Calculations on CaBiO2Br [Cmcm] with r²SCAN yield a net magnetic moment of 0.00 μB per atom.